Simulation summary

Formula	Case	Method	Remark	O 1s binding energy shift in the initial-state approximation, relative to the O mean in the pristine film [eV]	Change in the atom's initial-state O 1s binding energy on introducing the defect [eV]
amorphous InGaZnO4 (cooled at 3 K/ps)	O atom (of a hydroxyl; neighbours Ga at 1.85 Å (which has 4 O), Ga at 2.14 Å (5 O); H at 0.992 Å; 0.99 Å from the defect) at interstitial H (charge +1; as a hydroxyl; nearest metals Ga at 2.3 Å, Ga at 2.6 Å, In at 2.8 Å, In at 3.1 Å and In at 3.1 Å)	DFT (r2SCAN)	not checked against measurements; a learned potential made the glass; without the cell's charged background, about 0.2 eV higher per unit of positive charge; with the core hole its sign may differ	0.79	1.06